| crystal | symmetry | method | mean distance d_avg of the 12 nearest atoms from the Sn site [angstrom] |
|---|---|---|---|
| Sc5Sn4 | C2/m | r2SCAN | 3.217 |